DFT results

1. bare (001) surface of C54-TiSi<sub>2</sub>, surface Ti atom (bonded to 8 Si, and to 2 N of the adsorbate; 1.8 Å below the adsorbate-free surface's top heavy atom) beside intact adsorbed N2, surface coverage 0.64 nm⁻²: r²SCAN ΔSCF on r²SCAN+rVV10 geometries (remark: its lab check passed, but had no case like this; the thin slab distorts; the surface is metastable, as it has a lower form; its calibration, in a metal, may not carry over; a bond of the surface opens) core-level Ti 2p3/2 binding energy (from the Fermi level, calibrated to one measured line) 454.18 eV
2. bare TiN(100), surface Ti atom (bonded to 5 N, and to Cl of the adsorbate; level with the adsorbate-free surface's top heavy atom) beside the adsorbed product of the step SiMe3Cl → SiMe3* + Cl*, coverage 0.86 per nm²: r²SCAN ΔSCF on r²SCAN+rVV10 geometries (remark: its lab check passed, but had no case like this; its calibration, in a metal, may not carry over; the product may have lower forms) core-level Ti 2p3/2 binding energy (from the Fermi level, calibrated to one measured line) 455.15 eV
3. monoclinic ZrO2(010) between TiN(001) electrodes with 5.5 more O per nm², Ti atom (bonded to 2 O at 1.95 to 2.23 Å and 4 N at 1.97 to 2.19 Å; 3.1 Å from the defect's centre; in the electrode's outer plane) at Al on N's site (2.0 Å into the monoclinic ZrO2(010) from the electrode's outer plane) in a stack: LAK ΔSCF on r²SCAN geometries (remark: atoms' shifts narrowly missed their lab check; one small model of the interface; includes a wider rearrangement of the stack; atoms move off their sites) core-level Ti 2p3/2 binding energy (from the Fermi level, calibrated to one measured line) 455.34 eV, core-level Ti 2p binding-energy shift (relative to the mean line inside the electrode without the defect) 0.43 eV
4. β-Si3N4(0001) with 6.0 NH2 and 6.0 NH per nm², Ti atom (in C6H23HfN6Ti; bonded to 5 N) of the adsorbed product of the step Hf-N-H* + Ti(NMe2)4 → Hf-N-Ti(NMe2)3* + HNMe2 (earlier: HfCl4 binds at N-H and loses Cl as HCl, then NH3 replaces the grafted group's Cl with NH2, releasing HCl (three times)), coverage 0.67 per nm²: PBEsol ΔSCF on r²SCAN+rVV10 geometries (remark: its lab check passed, but had no case like this; its calibration, in a metal, may not carry over; the product may have lower forms; less sure for a transition metal in a compound) core-level Ti 2p3/2 binding energy (from the vacuum level of the adsorbate-free surface, calibrated to one measured line) 458.79 eV
5. bare RuAl(110), Ti atom (bonded to 4 N, and to Al of the surface) of intact adsorbed Ti(NMe2)4, coverage 1.00 per nm²: r²SCAN ΔSCF on r²SCAN+rVV10 geometries (remark: its lab check passed, but had no case like this; its calibration, in a metal, may not carry over; less sure for a transition metal in a compound) core-level Ti 2p3/2 binding energy (from the Fermi level, calibrated to one measured line) 455.12 eV
6. hydroxylated tetragonal SrTiO3(001), SrO-ended, with 3.3 OH that bridge two Sr and 3.3 lattice OH per nm², surface Ti atom (bonded to 6 O; 3.6 Å below the surface's top heavy atom; one of 4 alike): HSE06 ΔSCF on r²SCAN+rVV10 geometries (remark: its lab check passed, but had no case like this; the real surface's full reconstruction is left out; the surface is metastable, as it has a lower form; its calibration, in a metal, may not carry over; less sure for a transition metal in a compound) core-level Ti 2p3/2 binding energy (from the vacuum level, calibrated to one measured line) 460.95 eV
7. OH-terminated amorphous Al<sub>2</sub>O<sub>3</sub> (7.2 OH nm⁻²), Ti atom (bonded to 4 I, and to 2 O of the surface) of intact adsorbed TiI4, surface coverage 0.90 nm⁻²: HSE06 ΔSCF on r²SCAN+rVV10 geometries (remark: its lab check passed, but had no case like this; one small patch, and a learned potential made the glass; the surface is metastable, as it has a lower form; partly dissociated, with a bond stretched by over 18%; its calibration, in a metal, may not carry over; a bond of the surface opens; less sure for a transition metal in a compound) core-level Ti 2p3/2 binding energy (from the vacuum level of the adsorbate-free surface, calibrated to one measured line) 462.07 eV
8. clean NiAl(110), Ti atom (bonded to 4 Cl, and to Ni of the surface) of intact adsorbed TiCl4, surface coverage 1.08 nm⁻²: r²SCAN ΔSCF on r²SCAN+rVV10 geometries (remark: its lab check passed, but had no case like this; its calibration, in a metal, may not carry over; less sure for a transition metal in a compound) core-level Ti 2p3/2 binding energy (from the Fermi level, calibrated to one measured line) 455.12 eV
9. bare a-InGaZnO<sub>4</sub>, Ti atom (bonded to 4 Cl, and to 2 O of the surface) of intact adsorbed TiCl4, surface coverage 0.86 nm⁻²: r²SCAN ΔSCF on r²SCAN+rVV10 geometries (remark: its lab check passed, but had no case like this; one small patch, and a learned potential made the glass; its calibration, in a metal, may not carry over; less sure, as electrons probably drifted into a level that the hole pulls down; less sure for a transition metal in a compound) core-level Ti 2p3/2 binding energy (from the vacuum level of the adsorbate-free surface, calibrated to one measured line) 464.09 eV
10. monoclinic HfO<sub>2</sub>(010) slab contacted on both sides by TiN(001), with a surplus of 7.5 O atoms nm⁻², Ti atom (bonded to 1 O at 1.93 Å and 5 N at 2.06 to 2.26 Å; in the electrode's outer plane) in a stack: r²SCAN ΔSCF (remark: atoms' shifts narrowly missed their lab check; one small model of the interface) core-level Ti 2p3/2 binding energy (from the Fermi level, calibrated to one measured line) 455.97 eV, core-level Ti 2p binding-energy shift (relative to the mean line inside the electrode) 0.82 eV
11. o-phase Hf<sub>0.5</sub>Zr<sub>0.5</sub>O<sub>2</sub> MIM stack (TiN(111) electrodes, O excess of 5.6 atoms nm⁻²), Ti atom (bonded to 3 N at 2.08 to 2.12 Å, 1 H at 2.14 Å and 3 O at 2.20 to 2.44 Å; bonded to the added H; in the electrode's outer plane that the polarization points away from) at interstitial H (2.2 Å into the orthorhombic Hf0.5Zr0.5O2 from the electrode's outer plane that the polarization points away from) in a stack: PBEsol ΔSCF on r²SCAN geometries (remark: atoms' shifts narrowly missed their lab check; one small model of the interface; the oxide has a head-to-head domain wall) core-level Ti 2p3/2 binding energy (from the Fermi level, calibrated to one measured line) 455.63 eV, core-level Ti 2p binding-energy shift (relative to the mean line inside the electrode without the defect) 0.03 eV, initial-state part of the Ti 2p shift (relative to the mean line inside the electrode without the defect) 0.29 eV, final-state (screening) part of the Ti 2p shift (relative to the mean line inside the electrode without the defect) -0.26 eV
12. TiN(001)/amorphous Ta<sub>2</sub>O<sub>5</sub>/TiN(001) with an excess of 5.2 O atoms nm⁻², Ti atom (bonded to 1 O at 1.80 Å and 5 N at 2.13 to 2.35 Å; in the electrode's outer plane) in a stack: r²SCAN ΔSCF (remark: atoms' shifts narrowly missed their lab check; one small model of the interface) core-level Ti 2p3/2 binding energy (from the Fermi level, calibrated to one measured line) 456.09 eV, core-level Ti 2p binding-energy shift (relative to the mean line inside the electrode) 1.04 eV
13. TiN(001)/amorphous SiO<sub>2</sub>/TiN(001) with an excess of 1.7 O atoms nm⁻², Ti atom (bonded to 5 N at 1.98 to 2.17 Å; in the electrode's outer plane) in a stack: LAK ΔSCF on r²SCAN geometries (remark: atoms' shifts narrowly missed their lab check; one small model of the interface) core-level Ti 2p3/2 binding energy (from the Fermi level, calibrated to one measured line) 455.19 eV, core-level Ti 2p binding-energy shift (relative to the mean line inside the electrode) 0.22 eV
14. hydroxylated anatase TiO<sub>2</sub>(001) at a terminal OH coverage of 4.7 nm⁻², Ti atom (in C9H21O6Ti; bonded to 3 O, and to 2 O of the surface) of the adsorbed product of the step O-Ti(OiPr)3* + O3 → O-Ti(OiPr)2(OCMe2-OOOH)* (earlier: Ti(OiPr)4 binds at O-H and loses OiPr as iPrOH), surface coverage 0.78 nm⁻²: HSE06 ΔSCF on r²SCAN+rVV10 geometries (remark: its lab check passed, but had no case like this; the real surface's full reconstruction is left out; its calibration, in a metal, may not carry over; the product may have lower forms; less sure for a transition metal in a compound) core-level Ti 2p3/2 binding energy (from the vacuum level of the adsorbate-free surface, calibrated to one measured line) 462.88 eV
15. TiN(001)/a-HfO<sub>2</sub>/a-SiO<sub>2</sub>/TiN(001) with 1.7 nm⁻² of excess O, Ti atom (bonded to 5 N at 2.00 to 2.14 Å and 1 H at 2.22 Å; bonded to the added H; in the electrode's outer plane against the amorphous HfO2) at H on O's site (2.1 Å into the amorphous HfO2 from the electrode's outer plane) in a stack: r²SCAN ΔSCF (remark: atoms' shifts narrowly missed their lab check; one small model of the interface) core-level Ti 2p3/2 binding energy (from the Fermi level, calibrated to one measured line) 455.18 eV, core-level Ti 2p binding-energy shift (relative to the mean line inside the electrode without the defect) 0.05 eV
16. Ru(0001) with 1 ML of H in fcc sites, Ti atom (in C8H25N4Ti, which has no bond to the surface; bonded to 4 N) of reacted Ti(NMe2)4 (turned into C8H25N4Ti (with H from the slab, with no bond to the surface)), surface coverage 0.99 nm⁻²: PBEsol ΔSCF on r²SCAN+rVV10 geometries (remark: its lab check passed, but had no case like this; its calibration, in a metal, may not carry over; other products may be lower; a charge-transfer final state, so the main line may lie higher; less sure for a transition metal in a compound) core-level Ti 2p3/2 binding energy (from the Fermi level, calibrated to one measured line) 455.46 eV
17. gaseous titanium tetrabromide (TiBr4), Ti atom (bonded to 4 Br), molecule in vacuo: HSE06 ΔSCF on r²SCAN+rVV10 geometries (remark: its calibration, in a metal, may not carry over; less sure for a transition metal in a compound) core-level Ti 2p3/2 binding energy (from the vacuum level, calibrated to one measured line) 464.09 eV